We ran rVV10 on GaScAl2N4 in #8 (remark: doubtful: it includes the strain energy of another functional's geometry) and found that its energy of mixing from GaAl3N4 and GaSc3N4 in the C2/m structure is 45.68 meV/atom.